Computed values

Calculations on Au_Si + H near the SiO₂/Si(001) interface (3.6 Å into the Si from interface 1) with HSE06 (remark: one site in one model; shallow levels aren't counted) yield a q(EF = E_VBM), Si of 0.00 e and a thermodynamically stable charge state for EF at the Si CBM of -1 e.